Computed values

Crystal; Symmetry; System; Method; Remark; Work function [eV]
NpS₂(001); No. 129; 7.5 Å thick film; LDA; -; 4.7
Zn₂IrTa(110); No. 216; 10.9 Å thick film; MGGAC; -; 4.8
InZn₃Ag₃(0001); No. 176; 7.0 Å thick film; GGA-PBEsol; -; 4.5
Hf₅N₄(101̄1); No. 166; 11.0 Å thick film; GGA-PBEsol; -; 4.0
Rh₄Zr₃Mg(112̄0); No. 166; 6.8 Å thick film; HSE; -; 4.1
IrTa; -; (101) film, ~11 Å thick ({210} of the parent cubic lattice), outermost Ir replaced by Rh; r²SCAN; -; 4.5
Sr5Ca2; C2/c; (100) surface, 9.1 Å film; SOGGA; -; 2.5
NiFe₃(010); No. 71; 9.8 Å thick film; GGA-PBEsol; -; 4.8
TaTiO₄(001); No. 13; 7.5 Å thick film; GGA-PBEsol; -; 3.9
Nb₂HfSe₆; No. 12; sheet, 2 layers thick; HSE06+D3(BJ); -; 5.3
Ta₂HfSe₆; No. 12; sheet, 2 layers thick; r²SCAN; -; 5.0
In₈Au₃Pd₂(100); No. 65; 9.2 Å thick film; WC; -; 4.1
HfZr2Ag; P4/mmm; (110) surface, 4.4 Å film; r²SCAN+D3(BJ)-ATM; -; 3.9
NiSc₃C₄(100); No. 71; 5.1 Å thick film; r²SCAN; -; 3.8
MnNbTaB₄(010); No. 44; 4.8 Å thick film; r²SCAN; doubtful; 4.8
BiHgAs; -; (11-20) film, ~8 Å thick, outermost Hg replaced by In; GGA-PBEsol; -; 3.9
Nb3WCN3; P3m1; (11-20) surface, 7.3 Å film; r²SCAN; -; 4.2
TiGeO₄; -; (100) film, thickness ≈ 9 Å, indices referred to the ordered cell, Nb substituted for the outermost Ti; r²SCAN; doubtful; 4.4
PtAg2Cu3; Pmmm; (110) surface, 4.4 Å film; rMS-RPBEl; -; 4.8
RuMoGe₄(010); No. 11; 3.5 Å thick film; vdW-DF-C09; -; 4.5
LaCaBa(100); No. 129; 9.8 Å thick film; r²SCAN; -; 2.5
GaCu₂RuSc₄(101̄0); No. 166; 3.9 Å thick film; r²SCAN; -; 3.1
Ag4SnSe5; -; (001) film, about 8 Å thick; HSE; -; 5.1
TiWSiGe₃(100); No. 5; 4.2 Å thick film; MGGAC; -; 4.8